Calculated properties

Within BEEF-vdW on rescaled rev-vdW-DF2 geometries, Cu in place of one Ru atom 4.4 Å below the Ru(10-11) surface (remark: the same calculation in rev-vdW-DF2 missed its lab check on pure metals) is found to have a Cu-for-Ru substitution energy vs. solid copper and ruthenium of 0.85 eV.
The $\mathrm{Vac_{O}}$-$\mathrm{Ga_{Mg}}$ associate in rocksalt MgO (charge state +1) was studied in r2SCAN (remark: such values missed their lab check, which had only other elements; the frozen core may make Mg's shifts 10 to 20% too large), where its initial-state Mg 2p core-level binding-energy shift relative to the perfect crystal, averaged over 4 atoms 2.4 Å from the defect center equals 0.59 eV and its initial-state Mg 2p core-level binding energy shift relative to the pristine crystal for an atom 3.1 Å from the defect center equals 0.63 eV.
A C atom (in a molecule with no bond to the surface; bonded to 3 H and Si; one of 2 alike) of intact adsorbed SiMe2(OMe)2 on OH-terminated α-cristobalite SiO$_{2}$(101) bearing 4.9 single Si–OH groups per square nanometer (0.61 nm⁻² coverage) was studied in r2SCAN ΔSCF on r2SCAN+rVV10 geometries (remark: not checked against measurements), where its core-level C 1s binding-energy shift (relative to C bonded to 3 H and Si in gaseous SiMe2(OMe)2) equals 0.15 eV, its initial-state part of the C 1s shift (relative to C bonded to 3 H and Si in gaseous SiMe2(OMe)2) equals 0.74 eV and its final-state (screening) part of the C 1s shift (relative to C bonded to 3 H and Si in gaseous SiMe2(OMe)2) equals -0.59 eV.
Within HSE06 ΔSCF on r2SCAN geometries, the $\mathrm{Vac_{O}}$-$\mathrm{Al_{Ti}}$ associate in rutile TiO$_{2}$ (charge +1, atom: O with 1 Al at 1.87 Å and 2 Ti at 1.93 to 1.98 Å, 1.9 Å from the defect) (remark: such values missed their lab check) is found to have an O 1s BE shift vs. pristine crystal of 0.02 eV.
Within HISS, a near-interface H_i at the InP(001)/pseudomorphic In$_{0.5}$Ga$_{0.5}$As interface (distance 3.1 Å into In$_{0.5}$Ga$_{0.5}$As from interface 1, bonding: 1 As at q = +1, 1 Ga at q = -1) (remark: one site in one model; a metastable level in HSE06; the same calculation in HSE06 missed its lab check) is found to have a Fermi level position above the In$_{0.5}$Ga$_{0.5}$As VBM where the stable charge state changes between 0 and -1 of 0.62 eV.
Within r2SCAN+rVV10, a Si atom (in Cl2Si; bonded to 2 Cl, and to 2 O of the surface) of the adsorbed product of the step O-H* + O-SiCl3* → (O)2SiCl2* + HCl (earlier: SiCl4 binds at O-H and loses Cl as HCl) on amorphous InGaZnO4 with 6.9 OH per nm² (coverage 0.86 per nm²) (remark: one small patch, and a learned potential made the glass; the surface is metastable, as it has a lower form; the product may have lower forms) is found to have a shortest Si–Cl bond of 2.03 Å, a max. Si-Cl bond distance of 2.10 Å, a r(Si_ads–O_surf) of 1.60 Å and a height above the topmost non-hydrogen atom of the adsorbate-free surface of 0.3 Å.
An O atom (in CHO2; bonded to C; accepting 2 H bonds from O) of reacted HCOOH (split into CHO2 (on Zn) and H (on O)) on hydroxylated wurtzite ZnO(10-10) (OH_t 3.0 nm⁻², OH_br 3.0 nm⁻², H$_{2}$O 3.0 nm⁻²) (0.75 nm⁻² coverage) was studied in PBEsol ΔSCF on r2SCAN+rVV10 geometries (remark: not checked against measurements; other products may be lower), where its O 1s binding energy minus that of O bonded to C in gaseous HCOOH equals -2.34 eV.
Within HSE06, the $\mathrm{Li_{i}}$-$\mathrm{Li_{Ga}}$ associate in α-GaN (charge +1, spin 1, about Cs symmetry, nucleus: Li with 3 N at 1.96 to 2.04 Å, 1 Li at 2.09 Å and 4 Ga at 2.43 to 2.63 Å, part of the defect, 1.96 Å from the atom with the most spin) is found to have an a$_{iso}$(⁷Li) of 5.11 MHz, a lithium-7 axial hyperfine parameter (A∥ − a$_{iso}$)/2 of 2.03 MHz, a nuclear quadrupole coupling constant of lithium-7 of -0.27 MHz, an asymmetry of the EFG tensor of 0.19, a spin-up minus spin-down electron count in the atom's Voronoi cell of 0.031 electrons and a spin-up minus spin-down s occupation in the atom's PAW sphere of 0.001 electrons.
$\mathrm{F_{i}}$ diffusion in VN (P-6m2) (kick-out of N by F en route, slow direction, weak anisotropy) was studied in r2SCAN + harmonic transition-state theory (remark: not checked against measurements; a lower path may have been missed; most of the impurity would be trapped at vacancies, so a measured diffusivity would be lower), where its log10 diffusivity (m²/s, T = 100 °C) equals -60.0, its log10 diffusivity (m²/s, T = 400 °C) equals -35.8, its log10 diffusivity (m²/s, T = 800 °C) equals -24.5, its activation energy for diffusion from the Arrhenius slope at 400 °C equals 4.04 eV and its log₁₀[D₀/(m² s⁻¹)] at 400 °C equals -5.5.
A freestanding 1.12-nm-thick (110)-oriented thin film of W (Im-3m) (slab of 5 atomic layers, ordered H adlayer (7 atoms/nm²) on the top surface, 300 K, transport along [001]) was studied in PBEsol on rescaled r2SCAN geometries (remark: not checked against measurements), where its ballistic electrical conductance per unit transverse length equals 15.6 G₀/nm, its area-normalized ballistic conductance equals 1.08 ×10¹⁵ S/m², its ballistic conductance per unit area relative to bulk equals 1.09, its σ/σ$_{bulk}$ (same constant τ) equals 0.785 and its G$_{bal}$/G$_{bal}$,clean along the same crystal direction equals 0.842.
polar orthorhombic (Pca21) ZrO2 with Sc on 6.25% of the cation sites and H on 3.12% of the anion sites (stress-free, one quasi-random Zr30Sc2O62H2 cell, uniform polarization reversal with the polar and spacer layers swapping roles) was studied in r2SCAN+rVV10 (remark: this method missed its lab check; another path to the same state is lower; real films switch at far lower fields), where its intrinsic switching field from the maximum slope of the energy path, forward equals 16.9 MV/cm and its intrinsic coercive field from the maximum slope of the switching path, backward equals 13.9 MV/cm.
Within r2SCAN+rVV10, the band of the W-Cl stretch of Cl bonded to Rh and W (mixed with the Rh-Cl stretch of Cl bonded to Rh and W; one mode per cell) at the reacting site after the step WCl5 → WCl4* + Cl* on clean (111) surface of rhodium (1.0 nm² supercell) (remark: such values missed their lab check in r2SCAN+rVV10; the product may have lower forms) is found to have an ω$_{harm}$ of 303 1/cm.
Within PBEsol, diffusion of the Mo self-interstitial along the coincidence interface of tetragonal MoSi2(110) with Ru(0001) (domain matching at 7:19 surface unit cells, 4.2° twist, Ru carrying strains of 1.6% and 1.3%) (remark: the same calculation in r2SCAN missed its lab check; an idealized interface; metastable, as the host can rebuild around the defect; the defect's lowest form includes an antisite, and might come apart; a path might leave an antisite behind) is found to have a migration energy along [-111] of 2.32 eV, an E$_{m}$ in the plane, perpendicular to [-111] of 2.32 eV, a lowest-direction migration energy relative to bulk of 1.08 eV and a migration barrier in the easiest direction minus the bulk's, plus the segregation energy of -2.43 eV.
The reaction Mg-O + HF → Mg-F + H-O of one molecule with one Mg-O bond in amorphous CaMgSi2O6 (at one 1.92 Å bond picked as typical, with the attacked Mg bonded to 4 O, and the leaving O to 1 Si, 1 Mg and 1 Ca at angles of 128° and 133° to the bond, in the product) was studied in r2SCAN+rVV10 (remark: a learned potential made the glass; other bonds change too; the molecule falls apart with no barrier; the attacked bond doesn't fully break), where its distance between the attacked Mg and the leaving O equals 2.04 Å, its internuclear distance r between the attacked magnesium and the fluorine of the attacking molecule equals 2.04 Å, its F(molecule)–H(transferred) distance equals 2.02 Å and its r(leaving O···transferred H) equals 0.99 Å.
Within HSE06, Sr on Ga's site in CuAu-ordered GaAlAs2 (P-4m2) (an ordered alloy) (remark: may be too deep; a lower state may be missing; a less sure level; not checked against measurements) is found to have a transition level ε(0/+1) measured from the VBM of 0.14 eV, a transition level ε(0/+1) measured down from the CBM of 1.71 eV, a transition level ε(-1/0) measured from the VBM of 0.50 eV and a transition level ε(-1/0) measured down from the CBM of 1.34 eV.
Se-substituted polar orthorhombic ZrO$_{2}$ (Pca2_1) with Se on 6.25% of the anion sites (stress-free Zr$_{32}$O$_{60}$Se$_{4}$ supercell, uniform polarization switching through the Pbcm phase, oxygen passing through the cation planes) was studied in r2SCAN+rVV10, where its mean displacement of the anion sublattice relative to the cation sublattice equals 0.608 Å and its effective anion charge averaged over the switching path equals -2.03 e.
the oxidation of the Si-Si bond of SiF-Si by H$_{2}$O$_{2}$ with HCl in water, at a corner of a ten-atom silicon cage capped with H as on a (111) face (cluster model) (3 additional explicit water molecules, 1 M preassociated etchant, stepwise oxidation) was studied in B3LYP-D4/C-PCM (remark: this method missed its lab check), where its free energy rise between the two structures that determine the ωB97M-V barrier (25 °C) equals 96.0 kJ/mol.
The band of the C-O stretch of CO bonded to Ru (the lower in wavenumber of 2 such; one mode per cell) at the reacting site after the step Ru(dmbd)(CO)3 → Ru(dmbd)(CO)2* + CO* (dmbd = 2,3-dimethylbutadiene) on clean (111) surface of aluminum (1.1 nm² supercell) was studied in r2SCAN+rVV10 (remark: such values missed their lab check in r2SCAN+rVV10; the product may have lower forms), where its ω$_{harm}$ equals 1960 1/cm and its harmonic freq. (deuterated, H → D) equals 1960 1/cm.
The $\mathrm{Si_{C}}$-$\mathrm{F_{C}}$ associate in 4H-SiC (4H polytype, charge 0, C1 symmetry, atom: the defect's F, with 1 Si as neighbours) was studied in r2SCAN, where its largest principal self-force constant with all other atoms frozen equals 25.6 eV/Å², its on-site force constant along the intermediate principal axis (all other atoms fixed) equals 4.78 eV/Å² and its self-force constant along the softest principal axis with the rest of the lattice frozen equals 2.94 eV/Å².
Within HSE06 on r2SCAN geometries, an O atom (bonded to 3 Ga; 2.67 Å from the defect) at an O vacancy holding one H (charge +1; as H on metal; the missing O was bonded to 3 Ga; nearest metals Ga at 1.9 Å, Ga at 2.1 Å, Ga at 2.1 Å, Ga at 3.0 Å and Ga at 3.2 Å) in a-Ga$_{2}$O$_{3}$ (remark: such values missed their lab check; a learned potential made the glass) is found to have a ¹⁷O QCC (C_Q) of 5.49 MHz.
Within HSE06, C on O's site next to La on Hf's site in HfO2 (Pca21) (in its lowest form at each charge) (remark: not checked against measurements) is found to have a defect relaxation volume in charge state -1 at E$_{F}$ = E$_{VBM}$ of 16.8 Å³, a trace of the relaxation volume tensor for q = -1, E$_{F}$ at the CBM of 15.4 Å³, a strain derivative of the defect formation energy, dE_f/dε, for biaxial tension in the (001) plane, q = -1, E$_{F}$ at the VBM of -214 meV/% and a first derivative of the defect formation energy with respect to tensile strain, [100] uniaxial stress, q = -1, Fermi level pinned at the top of the valence band of -98 meV/%.
An O atom (neighbours Zn at 2.01 Å (which has 4 O), In at 2.10 Å (4 O), In at 2.23 Å (5 O), In at 2.28 Å (6 O)) in amorphous indium gallium zinc oxide with an atomic ratio of In:Ga:Zn = 2:1:2 (pristine structure from quench run 6) was studied in LAK ΔSCF on r2SCAN geometries (remark: not checked against measurements; a learned potential made the glass), where its O 1s BE shift vs. mean O BE of the defect-free film equals 0.23 eV.
Within r2SCAN+rVV10//rev-vdW-DF2, Si2H6 adsorbed on Si-terminated IrSi(011) (axes b < a < c) precovered with 2.5 CH2CHCH2 per nm² (1.57 nm² cell) (remark: the same calculation in rev-vdW-DF2 missed its lab check on clean surfaces; it may split as it lands) is found to have an E$_{ad}$ (negative = bound) of -0.37 eV.
Ge on Si's site next to P on Si's site in beta-Si3N4 (P63/m) (charge 0, spin 1/2, about C1 symmetry, nucleus: N with 2 Si at 1.70 to 1.71 Å and 1 Ge at 1.86 Å, 1.86 Å from the atom with the most spin) was studied in r2SCAN on HSE06 geometries (remark: this charge is never the stable one), where its ¹⁴N nuclear quadrupole coupling constant equals -2.45 MHz and its spin-up minus spin-down electron count in the atom's Voronoi cell equals 0.031 electrons.